First-principles data

formula; symmetry; system; theory; remark; result
β-phase Si3N4 (0001) surface with areal densities of 6.0 NH2/nm² and 6.0 NH/nm²; -; band of the Si-N stretch of NH2 bonded to Si (one mode per cell) at the reacting site after the step N-H* + SiH3(NiPr2) → N-SiH3* + HNiPr2, cell area 1.5 nm²; PBEsol; "such values missed their lab check in r2SCAN+rVV10; the product may have lower forms"; wave number (harmonic) 830 cm-1
tantalum (Ta); Im-3m; unsupported 2.96-nm-thick nanosheet with (111) faces, made, 31 atomic layers thick, [10-1] transport direction, T = 300 K; PBEsol on rescaled r2SCAN geometries; "not checked against measurements; functionals differ widely on its moments"; "ballistic conductance per width G/W at -0.2 eV relative to the Fermi level 35.1 G₀/nm; ballistic conductance per width G/W at -0.1 eV relative to the Fermi level 32.0 G₀/nm; ballistic conductance per width G/W at +0.1 eV relative to the Fermi level 28.7 G₀/nm; ballistic conductance per width G/W at +0.2 eV relative to the Fermi level 27.7 G₀/nm"
the gas-phase oxidative addition RuCl2(CO)2 + N2H4 → Ru(NH2)2Cl2(CO)2; -; -; ωB97X-D3(BJ); -; Hirshfeld partial charge on Ru in the reaction product 0.51 e
α-cristobalite SiO2(101) with 4.9 single silanols per nm²; -; band of the antisymmetric deformation of CH3 bonded to N (12 modes per cell) at the reacting site after the step O-H* + HfCp(NMe2)3 → O-Hf(NMe2)3* + CpH, 1.6 nm² cell; PBEsol; "not checked against measurements; the product may have lower forms"; absolute IR intensity A per cell (E-field perpendicular to the surface) 31 km/mol
gold cluster (n = 3) on a bare InP(110) substrate; -; most stable flat-lying geometry; r2SCAN+rVV10; -; "r_min(Au-Au) within the cluster 2.68 angstrom; shortest adsorbate–P(surface) distance 2.41 angstrom; net Bader charge of the cluster -0.67 e; cluster net spin magnetic moment from Hirshfeld analysis 0.2 μ_B; cluster–support adhesion energy, E_adh (gas-phase cluster fixed in the adsorbed geometry as reference, positive for binding) 5.74 eV"
amorphous In-Zn oxide (In:Zn = 5:1); -; "O atom (bonded to 4 In; 2.60 Å from the defect) at an O vacancy with one H 2.8 Å away (charge -1; as H on metal; the missing O was bonded to 3 In; the metals nearest to the vacant site are In at 1.5 Å, In at 1.9 Å, In at 2.3 Å, In at 2.8 Å and In at 3.4 Å)"; HSE06 on r2SCAN geometries; "such values missed their lab check; a learned potential made the glass; metals trap two of the electrons, and in HSE06 such forms are almost never as stable as charge +1"; nuclear quadrupole coupling constant C_Q of ¹⁷O 2.81 MHz
zinc-blende GaAs; F-43m; Rh on Ga's site, net spin 0 μB at charge +2 and 1 μB at charge +1; r2SCAN; "one charge would lose its carrier to a band; this method missed its lab check"; "(+1/+2) double donor level above the valence band -0.06 eV; (+1/+2) double donor level below the conduction band 1.02 eV"
a-InGaZnO (In:Ga:Zn = 3:2:1); -; "Zn atom (bonded to 4 O; to 5 O without the defect; 2.32 Å from the defect) at an O vacancy (charge 0; the missing O was bonded to 1 Ga and 3 Zn; nearest metals Zn at 1.6 Å, Ga at 1.7 Å, Zn at 2.3 Å, Zn at 2.5 Å and In at 3.2 Å)"; LAK on r2SCAN geometries; "such values missed their lab check; a learned potential made the glass"; ⁶⁷Zn quadrupolar coupling constant C_Q 32.4 MHz